1. rhombohedral Au2AgCuIn [R3m, No. 160]: PET-MAD-S 1.6 (machine-learned potential) lowest optical phonon at the zone centre (negative if imaginary) 43.61 cm⁻¹
2. orthorhombic Y2RhNiAl [Imm2, No. 44]: DFT (PBEsol) lowest optical phonon at the zone centre (negative if imaginary) 105.6 cm⁻¹